crystal, symmetry, theory, remark, alloy formation enthalpy from the Cm parent compounds Cd6SeTe5 and Mg6SeTe5 [meV/atom]
CdMg5SeTe5, Cm, PBEsol+D3(BJ), doubtful: it includes the strain energy of another functional's geometry, 4.451